OH⁻ attack on the Si-Si bond of Si(OH)3-SiH2PH2 in water (cluster model of P-doped silicon), 3 further explicit waters, etchant at 1 mol/L, associative path | ωB97M-V/C-PCM//B3LYP-D4 (remark: this method missed its lab check; in ωB97M-V/SMD it lies below a neighboring minimum, so is no barrier from that side) | ΔG(separated reactants → TS2) for Si–Si bond cleavage at 25 °C 3.1 kJ mol⁻¹